DFT results

formula & symmetry & system & method & remark & result \\
\hline
MgSc₂SeSTe₂ & P1, no. 1 & - & PBEsol & - & electron effective mass 1.27 m_e \\
As₂SSe₂ & C2/m, no. 12 & - & r²SCAN+D3(BJ) & - & directionally averaged hole effective mass (harmonic mean) 0.445 m_e \\
CdHg₂ZnTe₄ & P-4m2, no. 115 & (110) biaxial strain, ε = -1% & Stillinger-Weber (force field) & - & strain energy Es 1.116 meV atom⁻¹; average in-plane stress (σxx + σyy)/2 (tensile > 0) -0.556 GPa \\
rock-salt magnesium selenide & - & [110], [001] shear strain component = +1.8% & PET-OMAD-S (machine-learned potential) & without LO-TO splitting & highest optical phonon frequency at Γ 189 1/cm \\
Ag4Sn & I4/m & - & PBEsol & - & density of electronic states g(E) within roughly 0.4 eV on either side of the Fermi level 0.277 states/eV per atom; arithmetic mean of the Voigt and Reuss shear moduli 26.77 GPa; E_Hill 74.03 GPa; elastic stiffness c11 135.2 GPa; elastic stiffness c12 90.85 GPa; elastic stiffness c13 91.98 GPa \\
PtRh₃Cu₂Al₆ & I4mm, no. 107 & - & PBEsol & - & compression modulus 179 GPa \\
NaErO2 & I41/amd & - & PBEsol & doubtful & density of electronic states g(E) within roughly 0.2 eV on either side of the Fermi level 1.257 states/eV per atom \\
MnHgS₂ & P3m1, no. 156 & - & SevenNet-0 (machine-learned potential) & - & lowest ω_opt(Γ) (< 0 if imaginary) 17.91 1/cm \\